La3YIn2Se3S3 in Cm by BEEF-vdW => enthalpy of formation -1.59 eV per atom
Zn₂MgSrBa₂Se₆ in C2/m, no. 12 by HSE06 => calculated bandgap 2.83 eV